Computed values

PBE gives MgZnPI (P3m1) a mean electron effective mass of 0.20 electron masses.
PBEsol predicts that CsPbIClBr (Pmmm) (+1.5% shear, axes [010] and [100]) has a mean electron effective mass of 0.16 electron masses.
PBEsol predicts that Cs2AgYF6 (Fm-3m) (on the lattice of Cs2NaYF6) has a mean electron effective mass of 0.46 electron masses.
PBE predicts that Al2Ga2SiO8 (C2/m) has a mean electron effective mass of 0.37 electron masses.
r2SCAN gives RbCuTiN2 (P-4m2) a mean electron effective mass of 0.44 electron masses.
PBEsol predicts that lutetium niobate (P-4m2) (P = 8 GPa) (remark: doubtful) has a mean electron effective mass of 0.56 electron masses.
PBEsol predicts that strontium aluminum niobate (P4/mmm) (remark: doubtful) has a mean electron effective mass of 0.40 electron masses.
AM05 predicts that YGa4N5 (Immm) has a mean electron effective mass of 0.38 electron masses.
r2SCAN+D3(BJ)-ATM predicts that Ga2Al2PAs3 (P-4m2) (under biaxial strain of +0.5% in the (001) plane) (remark: doubtful) has a mean electron effective mass of 0.21 electron masses.
PBE gives geikielite (MgTiO3) (R-3) (-3% uniaxial strain along [11-20], other dimensions held) (remark: doubtful: the k-points may have missed a band edge, or a crossing of bands) a mean electron effective mass of 3.53 electron masses.
PBE predicts that SnGeSiN4 (Pm) (under biaxial strain of +3% in the (100) plane) has a mean electron effective mass of 0.24 electron masses.
r2SCAN+D4 gives Mg2CdZnS4 (Cm) a mean electron effective mass of 0.24 electron masses.
PBEsol predicts that MgCdW2O8 (P2) has a mean electron effective mass of 2.35 electron masses.
PBEsol gives CaSrPt2O6 (P-6m2) a mean electron effective mass of 0.85 electron masses.
PBE predicts that ScAgO2 (R3m) has a mean electron effective mass of 0.43 electron masses.
r2SCAN+rVV10 predicts that MnH2O2 (P-3m1) (in the unit cell of MgH2O2) has a mean electron effective mass of 0.40 electron masses.
PBEsol predicts that beta-quartz-type beryllium fluoride has a mean electron effective mass of 0.67 electron masses.
PBEsol predicts that Zr3SiO8 (P2/m) (on the lattice of Ti3SiO8) (remark: doubtful: a control may not isolate what it is meant to, or may not be quite as described) has a mean electron effective mass of 0.84 electron masses.
PBE predicts that BaAg2SnS4 (I222) (+6.75% shear, axes [100] and [010]) has a mean electron effective mass of 0.33 electron masses.
PBEsol+D3(BJ) predicts that a 2D form of indium monotelluride has a mean electron effective mass of 0.32 electron masses.
PBEsol predicts that KCNSe (Pbcm) has a mean electron effective mass of 0.81 electron masses.
LDA predicts that Ga3B2N5 (I-4m2) (+1.5% shear strain between [001] and [110]) has a mean electron effective mass of 0.39 electron masses.
revTPSS predicts that Na2CdSe2O6 (R-3m) has a mean electron effective mass of 0.67 electron masses.
mBJ gives YLuAl2O6 (P-3m1) (+0.8% biaxial strain in the (10-10) plane) a mean electron effective mass of 0.46 electron masses.
PBEsol gives Ga3PAs2 (P3m1) (under uniaxial strain of -3% in the [1-100] direction, other dimensions fixed) a mean electron effective mass of 0.29 electron masses.
PBEsol gives Ag5Cl3I2 (Immm) (under biaxial strain of +3% in the (001) plane) a mean electron effective mass of 0.20 electron masses.
PBEsol gives CsHgAs3O6 (R3) (under biaxial strain of +1% in the (0001) plane) a mean electron effective mass of 1.08 electron masses.
PBEsol gives Al5PAs4 (R3m) (under biaxial strain of -0.5% in the (0001) plane) a mean electron effective mass of 0.31 electron masses.
mBJ gives In2GaAlO6 (Cm) a mean electron effective mass of 0.35 electron masses.
r2SCAN gives KHfAsCl2 (P-6m2) (remark: doubtful) a mean electron effective mass of 1.19 electron masses.
r2SCAN gives a 2D form of W2Mo2S5Se3 (εyy = +3.6%, other strain components zero, y in-plane and ⊥ shortest lattice vector) a mean electron effective mass of 0.36 electron masses.
PBE+D3(BJ) gives W3MoS8 (P-6m2) (+2.4% equibiaxial strain in (0001), other strain components zero) a mean electron effective mass of 0.62 electron masses.